Rb3RhH6 (110) [Fm-3m], 9.1 Å thick film by MS0 => IP 3.9 eV
Zr3Fe2Cu (110) [P4/mmm], 6.6 Å thick film by DFT (r2SCAN) => surface energy γ 1.9 J m⁻²
MgPb2I6 [C2/m], sheet, 2 layers by vdW-DF-C09 => calculated energy gap 2.6 eV
LaNb26C27 [Fm-3m] by hybrid DFT (HSE06) => DOS within ~0.4 eV of EF 0.300 states/eV per atom
Mg14AgIn [P4/mmm], neutral Mg vacancy (site 5 of 5), 32-atom cell, from the pure elements by PET-OMat-S (machine-learned potential) => formation energy 0.7 eV
BaZrSiO5 [C2/c], Sr_Ba, sublattice concentration 1/4 by DFT (PBEsol) => calculated maximum gap around the Fermi energy 4.114 eV, calculated occupied-unoccupied gap 4.114 eV
Ag5CuAu [P2/m] by PET-OMat-S (machine-learned potential) => bulk elastic modulus 97 GPa
K4ZnBi2 [C222_1], Te_Bi, sublattice concentration 1/8 by PET-MAD-S 1.6 (machine-learned potential) => ΔE_sub -1.3 eV